| crystal | space group | case | method | result |
|---|---|---|---|---|
| Ga₄AlP₃As₂ | No. 160 | - | PBEsol | lowest Γ-point phonon frequency excluding acoustic modes (imaginary reported as negative) 46.91 cm-1; average lattice thermal conductivity at room temperature 27.46 W/mK; κph(300 K) perpendicular to the c axis 31.86 W/mK; c-axis lattice thermal conductivity at room temperature 18.66 W/mK; mean phonon thermal conductivity κph at room temperature, excluding phonon-isotope scattering 27.98 W/mK |
| MgZn₂In₂O₆ | No. 160 | - | MACE-MPA-0 (machine-learned potential) | VRH shear modulus G 44.90 GPa; aggregate Young's modulus Y (VRH) 119.8 GPa; elastic constant C11 197.9 GPa; elastic constant C12 123.0 GPa; elastic constant C13 71.74 GPa; elastic constant C33 173.0 GPa |
| La₂Au₄Zn₂GaSn | No. 21 | - | HSE03 | atomic volume 22 Å³ per atom |
| KLaSn₂O₆ | No. 44 | - | BEEF-vdW | calculated band gap Eg 1.5 eV |
| CoPd₇ | No. 139 | - | r2SCAN | net spin moment 0.6 μ_B/atom |
| Mg3ZnO4 | Pmmm | at 12 GPa | r2SCAN | longest Mg–X distance (X = first-shell neighbor) 2.069 angstrom; relative change in volume ΔV/V0 -5.831 % |
| Zr₂VRh | No. 123 | - | HSE06 | calculated band gap Eg 0.0 eV |
| SrAgSi | No. 119 | - | HSE06 | atomic volume 25 Å³ per atom |
| Ti4Ni4In2BiSb | I-4 | - | HSE06 | atomic volume 17 Å³ per atom |
| Cu3Au-type TiPt₃ | - | at p = 4 GPa | HISS+SOC | calculated band gap Eg 0.0 eV |
| Ag₂Au₃Zn | No. 123 | - | r2SCAN | atomic volume 17 Å³ per atom |
| TiAg | No. 51 | ε_biax = -1.2% in the (010) plane | PBEsol | calculated band gap Eg 0.0 eV |